Simulation summary

Calculations on BuNH2 adsorbed on diamond(100)-(2×1), with one H on each dimer atom (not dissociated, surface concentration 0.99E14 cm-2) with r2SCAN+rVV10 yield a net Bader charge on the adsorbate of -0.01 e and a vacuum level shift on adsorption of -0.02 eV.

Calculations on a C atom (in C10H8Ru; bonded to 2 C and Ru, and to Ir of the surface; one of 2 alike) of reacted RuCp2 (split into C10H8Ru (on Ir) and 2 × H (on Ir)) on clean Ir(111) surface (adsorbed at an areal density of 0.98/nm²) with PBEsol ΔSCF on r2SCAN+rVV10 geometries (remark: its lab check passed, but had no case like this; other products may be lower) yield a core-level C 1s binding energy (from the Fermi level, calibrated to one measured line) of 284.49 eV.

Calculations on a neutral Cs atom interacting with a neutral Tl atom in vacuum (lowest-energy state found, separate α and β spatial orbitals) with scalar-relativistic r2SCAN yield an expectation value of S² (0.4 Å apart) of 2.01, an expectation value of S² (0.45 Å apart) of 2.01, an expectation value of S² (0.5 Å apart) of 2.01, an expectation value of S² (0.6 Å apart) of 1.01, an expectation value of S² (0.7 Å apart) of 2.01 and an expectation value of S² (0.8 Å apart) of 6.05.

With B2GP-PLYP-D3(BJ)//ωB97X-D3(BJ), we obtain for the gas-phase ion-pair formation e⁻ + YCl3(NHMe2) → YCl3⁻ + HNMe2⁺ + e⁻ (remark: not checked against measurements) a thermochemical threshold energy at 0 K of 8.44 eV.

With hybrid DFT (HSE06), we obtain for Li_Zn-Si_Ga in ZnGaInO4 [P2/m, monoclinic] (Ga and Zn ordered in rows, charge +1, spin 1/2, about C1 symmetry, nucleus: In with 6 O at 2.15 to 2.25 Å, 3.11 Å from the atom with the most spin) (remark: the isotropic part lacks core polarization) a principal ¹¹⁵In hyperfine value (smallest in size) of -14.0 MHz, a principal ¹¹⁵In hyperfine value (middle in size) of -14.5 MHz and a principal ¹¹⁵In hyperfine value (largest in size) of -15.9 MHz.

Calculations on the gas-phase ion-pair formation e⁻ + SbH2(SiMe3) → SbH2⁻ + SiMe3⁺ + e⁻ with r2SCAN-D4//ωB97X-D3(BJ) (remark: not checked against measurements) yield a thermochemical threshold energy at 0 K of 7.47 eV.

Calculations on the gas-phase reaction Al(N(CH3)2)Br2 → Al(CH3NCH2)Br2 + H with a collision-limit estimate on ωB97M(2)//PBE0-D3(BJ) with Lindemann falloff (remark: not checked against measurements) yield a log10 of an upper bound on the rate constant in s⁻¹ (300 °C, in 100 Pa of N2) of -17.4.

Calculations on F_O in amorphous In-Ga oxide (In:Ga = 3:1) (O site with d(O–Ga) = 1.93 Å and d(O–In) = 2.14, 2.16, 2.27 Å in the defect-free cell) with DFT (r2SCAN) (remark: a learned potential made the glass; not checked against measurements; one site in one model; in a larger cell the conduction band may take its electrons) yield a transition level below conduction band (+1/-1) of -1.39 eV.

Calculations on the gas-phase reaction AlCl2(iPr-amd) → AlCl2 + iPr-amd (iPr-amd: N,N'-diisopropylacetamidinato) with a collision-limit estimate on ωB97M(2)//PBE0-D3(BJ) (remark: not checked against measurements) yield a log10 of an upper bound on the high-pressure rate constant in s⁻¹ (200 °C) of -38.3, a log10 of an upper bound on the high-pressure rate constant in s⁻¹ (300 °C) of -28.0 and a log10 of an upper bound on the high-pressure rate constant in s⁻¹ (400 °C) of -20.7.

With ωB97M-V//ωB97X-D3(BJ), we obtain for gaseous GeMeEt (name: ethyl(methyl)germanium) a Ge 4p share of the orbital emptied by vertical ionization of 46 %, a C 2p share of the orbital emptied by vertical ionization of 22 %, a Ge 4s share of the orbital emptied by vertical ionization of 18 %, a H 1s share of the orbital emptied by vertical ionization of 8 % and a root-mean-square radius of the orbital emptied by vertical ionization of 1.8 Å.

With r2SCAN+rVV10, we obtain for a slab model of the monoclinic ZrO2 (001) surface (P21/c, free-standing, 6 cation layers) (1 O per face in a 27 Å² surface unit cell, each replaced with 2 Cl) (remark: not checked against measurements) an effective coordination number in cation layer 1 (counted from the surface, mean of both faces) of 5.4, an effective coordination number in cation layer 2 (counted from the surface, mean of both faces) of 7.0 and an effective coordination number in cation layer 3 (counted from the surface, mean of both faces) of 6.7.

With PBE0-D3(BJ), we obtain for the gas-phase reaction AlMe → Al + Me (remark: not checked against measurements) a bond dissociation enthalpy at 298 K of 290.9 kJ/mol and a reaction entropy at 298 K and 1 bar of 119 J/(mol K).

With hybrid DFT (HSE06), we obtain for a Si dangling bond (backed by two Si and one Ge, a model of the Pb1 centre) near the interface of SiO2 on strained Si0.5Ge0.5(001), lattice-matched in-plane to Si (1.0 Å into the Si0.5Ge0.5 from interface 1, total charge +1, reaction: Si-H + H on an anion → bare Si + H2) (remark: one path at one site in one model; the reactants have a lower arrangement; the products have a lower arrangement; this method missed its lab check) a reaction energy (final less initial state) of 0.10 eV.

With optB88-vdW//r2SCAN+rVV10, we obtain for the reaction AcOH → C2H4O2* (in which the surface's Si-Si bond parts; AcOH = acetic acid) on Si(100)-(2×1), with one H on each dimer atom (1.18 nm² cell) (remark: r2SCAN+rVV10 missed its lab check on barriers) an activation barrier (from the adsorbed state) of 1.54 eV and a transition-state energy (relative to the separated reactants) of 1.12 eV.

With DFT (PBEsol), we obtain for O-deficient, Sc-doped monoclinic ZrO2 (P21/c), 6.25% of cation sites holding Sc and 1.56% of O sites empty for charge neutrality (film constrained in plane to the (001) net of the polar phase, biaxially strained by +1%, own lowest-energy orientation, alloy modeled by one Zr30Sc2O63 SQS) (remark: not checked against measurements) a mean static permittivity (at fixed strain) of 21.0, a static permittivity normal to the film (at fixed strain, with its long axis along the film's normal and its twofold axis in the film's plane) of 17.5, a mean optical permittivity of 5.27, a lowest principal static permittivity (at fixed strain) of 17.3, a middle principal static permittivity (at fixed strain) of 22.6 and a highest principal static permittivity (at fixed strain) of 23.0.

With r2SCAN ΔSCF on r2SCAN+rVV10 geometries, we obtain for a C atom (bonded to 2 H, C and S) of intact adsorbed BuSH on clean Cu(111) surface (adsorbed at an areal density of 1.14/nm²) (remark: not checked against measurements) a core-level C 1s binding-energy shift (relative to C bonded to 2 H, C and S in gaseous BuSH, after adding the adsorbate-free surface's work function) of -1.07 eV, an initial-state part of the C 1s shift (relative to C bonded to 2 H, C and S in gaseous BuSH, after adding the adsorbate-free surface's work function) of 1.34 eV and a final-state (screening) part of the C 1s shift (relative to C bonded to 2 H, C and S in gaseous BuSH, after adding the adsorbate-free surface's work function) of -2.41 eV.

With r2SCAN+rVV10, we obtain for the reaction N-AlMe(OiPr)* + H → N-AlMe(OCMe2)* + H2 (hydrogen abstraction by a radical; following N-H* + AlMe2(OiPr) → N-AlMe(OiPr)* + CH4; the grafted Al is bonded to one N and one NH2 of the surface) on AlN(10-10) with Al-NH2 and N-H surface groups, one on each top Al and N atom (cell cross-section 0.93 nm² parallel to the surface) (remark: not checked against measurements; no saddle was found) an activation barrier (from the start of the path) of 0.00 eV and an overall barrier (largest rise from any state to a later one, desorption included) of 0.07 eV.

With PBEsol on HSE06 geometries, we obtain for N_O-V_O in zincite (ZnO) (charge 0, spin 1/2, about Cs symmetry, nucleus: Zn with 1 N at 1.87 Å and 2 O at 1.96 Å, 3.39 Å from the atom with the most spin) (remark: this charge is never the stable one; the isotropic part lacks core polarization) an isotropic ⁶⁷Zn hyperfine coupling a of -8.83 MHz and an axial ⁶⁷Zn hyperfine coupling b (A∥ = a + 2b) of 2.96 MHz.

Calculations on an O atom (neighbours In at 1.97 Å (which has 5 O), In at 2.08 Å (6 O), In at 2.12 Å (6 O); 3.8 Å from the defect) at an O vacancy (charge +2; the missing O was bonded to 3 In and 1 Zn; nearest metals In at 2.1 Å, Zn at 2.5 Å, In at 2.6 Å, In at 2.6 Å and In at 3.5 Å) in amorphous In-Zn oxide (In:Zn = 1:1) with r2SCAN with a full core hole (remark: such values missed their lab check; a learned potential made the glass; includes a lasting rearrangement of the glass) yield a shift of the onset of the O K-edge absorption (relative to the same atom without the defect) of -0.31 eV and a shift of the centroid of the O K-edge absorption (relative to the same atom without the defect) of 0.40 eV.

Calculations on As on Si's site next to B on Si's site in alpha-quartz SiO2 [P3221] (charge 0, C1 symmetry) with DFT (r2SCAN) (remark: the structure may be metastable in r2SCAN) yield a mean distance from B to 3 O neighbours (for the defect's B) of 1.419 Å and a net spin moment of 0 μB.

With rev-vdW-DF2, we obtain for Sn on P's site in free-standing monolayer phosphorene (remark: depends on the cell's size; such values missed their lab check) a transition level above valence band (0/-1) of 0.50 eV, a transition level below conduction band (0/-1) of 0.28 eV and a transition level relative to the vacuum level (0/-1) of -4.65 eV.

Calculations on a Si atom (bonded to 4 Si at 2.34 to 2.35 Å; 2.7 Å from the defect's centre; 7.2 Å into the Si from the Si/SiO2 interface at the channel's lower face) at interstitial H (charge -1; 7.4 Å into the Si from the Si/SiO2 interface at the channel's lower face) in a stack of HfO2/SiO2 on a (001)-oriented silicon substrate with r2SCAN ΔSCF on HSE06 geometries (remark: atoms' shifts narrowly missed their lab check; one small model of the interface; the frozen core made Si's shifts 12% too large in test molecules) yield a core-level Si 2p binding-energy shift (relative to the mean line inside the Si without the defect) of -0.43 eV.

Calculations on the gas-phase formation of MoO2BrI and SiH2BrI from MoO2Br2 and SiH2I2 via ligand exchange with transition-state theory with Eckart tunneling on PW6B95-D3(BJ)//ωB97X-D3(BJ) (remark: not checked against measurements) yield a log10 of the rate constant in cm³ molecule⁻¹ s⁻¹ (100 °C, high-pressure limit) of -27.8, a log10 of the rate constant in cm³ molecule⁻¹ s⁻¹ (200 °C, high-pressure limit) of -25.2, a log10 of the rate constant in cm³ molecule⁻¹ s⁻¹ (300 °C, high-pressure limit) of -23.5 and a log10 of the rate constant in cm³ molecule⁻¹ s⁻¹ (400 °C, high-pressure limit) of -22.3.

With hybrid DFT (HSE06), we obtain for the point defect S_N in ordered Sc0.125Al0.875N [Cm, monoclinic] (ordered alloy, Wyckoff position 2a, coordinated by 4 Al at an average distance of 1.94 Å) (remark: a lower state may be missing; a further charge may be stable; this method missed its lab check) a highest stable charge of 1 e and a lowest stable charge of 0.00 e.

Calculations on a stack of MoS2, WS2 and WS2 (bottom to top) in AbA BaB CbC stacking (atomic planes listed from the bottom, A/B/C for anions, layers strained to share one in-plane unit cell) with optB86b-vdW (remark: not checked against measurements) yield a spacing between the facing atomic planes of layers 1 and 2 (from the bottom) of 3.067 Å and a spacing between the facing atomic planes of layers 2 and 3 (from the bottom) of 3.069 Å.

With ωB97M-V//ωB97X-D3(BJ), we obtain for the gas-phase dissociative electron attachment e⁻ + MoO2Me → MoO2⁻ + CH3 (remark: not checked against measurements) a thermochemical threshold energy at 0 K of 0.91 eV.

Calculations on the aqueous cleavage of the Si-O bond of Si(OH)2-O in the ring Si(OH)2O(SiH2O)2 (a cluster model of strained SiO2) by water (pure water, 3 explicit water molecules added, via the associative pathway) with ωB97M-V/C-PCM//B3LYP-D4 (remark: this method missed its lab check; the change with temperature is unreliable) yield a log10 of the Eyring rate per bond in s⁻¹ (80 °C, in pure water) of -1.8 and a log10 of the Eyring rate per bond in s⁻¹ (160 °C, in pure water) of -0.9.

With r2SCAN+rVV10, we obtain for ZrO2 in the polar orthorhombic Pca2_1 structure with Y replacing 6.25% and Sc replacing 6.25% of the cations, charge-balanced by vacancies on 3.12% of the O sites (at zero stress, single quasirandom Zr28Y2Sc2O62 supercell without domain walls, tensor axes: 1 long axis, 3 along P (P = 0 in fluorite)) (remark: not checked against measurements; a more distorted form of the stress-free polar phase is lower) a piezoelectric constant d33 of -1.8 pm/V, a piezoelectric constant d31 of 1.5 pm/V, a piezoelectric constant d32 of -4.4 pm/V, a piezoelectric constant d15 of 0.3 pm/V, a piezoelectric constant d24 of 11.0 pm/V and a piezoelectric constant d33,f of a clamped film (along c) of -2.79 pm/V.

With ωB97M-V//r2SCAN+rVV10, we obtain for AlMe3 adsorbed on fluorinated bixbyite Y2O3(111), with 9.3 F per nm² (not dissociated, surface concentration 0.52E14 cm-2) (remark: not checked against measurements; one of several forms of this termination; counts from the monomer, though the vapour can be largely dimers) an adsorption energy (negative if bound) of -2.20 eV.

Calculations on the reaction Al(C2H5)3* → Al vacancy + Al(C2H5)3(g) at a top Al atom (originally bonded to 3 O and 3 F) on fluorinated α-phase Al2O3(0001) with 15.3 F per square nanometre (simulation cell with a 1.37 nm² cross-section parallel to the surface) with r2SCAN+rVV10 (remark: not checked against measurements) yield a desorption energy of the etch product of 0.96 eV.

With DD-r2SCAN, we obtain for a vacancy of O in monoclinic HfO2 [P21/c] (on the O site with 3 Hf neighbours at a mean 2.08 Å, net spin 0 μB at charge +2 and 1 μB at charge +1) (remark: the host also self-traps holes; such barriers missed their lab check, and real ones can be far lower) a classical capture barrier from the configuration-coordinate curves (hole capture at charge +1) of 1.77 eV and a Marcus capture barrier (hole capture at charge +1) of 1.45 eV.

With hybrid DFT (HSE06), we obtain for the point defect Cr_Pb in tetragonal TiPbO3 (remark: less sure for a partly filled d or f shell; the host's gap is unsure; this method missed its lab check) a transition level above valence band (+3/+1) of 0.76 eV, a transition level below conduction band (+3/+1) of 2.39 eV, a transition level above valence band (+1/0) of 1.23 eV and a transition level below conduction band (+1/0) of 1.92 eV.